LiZnAlS3 in Cmc21
functional: r²SCAN+rVV10
Wulff-averaged surface energy: 0.58 J/m^2
area fraction of the dominant facet family in the Wulff shape: 41 %
flatness of the Wulff polyhedron: 2.02
formation energy ΔE$_{f}$ for a 5 nm crystallite: -1.180 eV/atom